DFT results

A Ga atom (bonded to 4 O at 1.79 to 1.88 Å) in amorphous In-Ga-Zn oxide (In:Ga:Zn = 2:2:1) (defect-free, quenched sample 4) was studied in r²SCAN with semicore states (remark: such values missed their lab check; a learned potential made the glass; the sign means little, as η is near 1), where its ⁷¹Ga quadrupole coupling constant (C_Q) equals -18.3 MHz.

An As-for-Si substitution neighboring a Mg-for-Si substitution (AsSi–MgSi) in low quartz (silica) (charge 0, spin 1/2, about C1 symmetry, nucleus: Mg with 4 O at 1.81 to 1.92 Å, part of the defect, 1.9 Å from the atom with the most spin) was studied in DFT-HSE06 (remark: HSE06, which gave the structure, may spread the hole too far), where its ²⁵Mg quadrupolar coupling constant C_Q equals -18.1 MHz, its η_Q equals 0.46, its spin-up minus spin-down electron count in the atom's Voronoi cell equals -0.008 electrons, its N_s↑ − N_s↓ in the atom's PAW sphere equals -0.002 electrons, its spin-up minus spin-down p occupation in the atom's PAW sphere equals -0.003 electrons and its d contribution to the site's PAW-sphere spin magnetisation equals -0.001 electrons.

Within ωB97M-V//ωB97X-D3(BJ), gas-phase silyl group transfer between SiH₂Cl₂ and SiHCl₃ producing SiH₂ClSiCl₃ and HCl is found to have an Eckart tunneling coefficient of the highest-lying transition state at 100 °C of 2, an Eckart tunneling coefficient of the highest-lying transition state at 200 °C of 1.5, an Eckart tunneling coefficient of the highest-lying transition state at 300 °C of 1.3 and an Eckart tunneling coefficient of the highest-lying transition state at 400 °C of 1.2.

Within HSE06-D3(BJ)//r²SCAN+rVV10, tetrakis(dimethylamido)hafnium adsorbed on amorphous MoO₃ with 4.1 × 10¹⁴ OH/cm² (model of Mo native oxide) (cell footprint 1.46 nm²) (remark: not checked against measurements; an electron probably moves on adsorption; one patch of a glass that a learned potential made) is found to have an adsorption energy for molecular (undissociated) adsorption, negative if favorable of -2.16 eV.

Within a collision-limit estimate on r²SCAN-D4//PBE0-D3(BJ), the gas-phase reaction GaH2(NH2) → GaH(NH2) + H (remark: not checked against measurements) is found to have an upper-bound log10 k(p→∞) at 200 °C, with k in s⁻¹ of -19.6, an upper-bound log10 k(p→∞) at 300 °C, with k in s⁻¹ of -13.2 and an upper-bound log10 k(p→∞) at 400 °C, with k in s⁻¹ of -8.7.

Co at an interstitial site (Coᵢ) in wurtzite gallium nitride (charge +1, spin 1, about C3v symmetry, nucleus: Co with 6 N at 2.13 to 2.41 Å and 6 Ga at 2.26 to 2.56 Å, part of the defect and with the most spin) was studied in DFT-HSE06 (remark: not checked against measurements), where its ⁵⁹Co nuclear quadrupole coupling constant equals -11.8 MHz and its η_Q equals 0.00.

interstitial C at the Σ5 (210)[001] symmetric tilt grain boundary in CsCl-type NiAl (one solute atom per 0.73 nm²) was studied in RPBE (remark: not checked against measurements), where its solute-induced change in the work of separation per solute atom in the Rice-Wang model, lowest-energy site on either fracture surface (negative = embrittling) equals -0.67 eV.

Hf₀.₅Zr₀.₅O₂:Cr (Pca2₁, 6.25% cation-site substitution, 1.56% of O sites vacant for charge balance) (zero stress, single Hf₁₅Zr₁₅Cr₂O₆₃ SQS, homogeneous polarization switching via Pbcm, O ions crossing the cation planes) was studied in DFT-PBEsol (remark: the same calculation in r2SCAN+rVV10 missed its lab check; real films switch at far lower fields), where its intrinsic coercive field from the maximum slope of the switching path, forward equals 21.1 MV/cm and its intrinsic coercive field from max. dE/dP along the path, backward switching equals 17.2 MV/cm.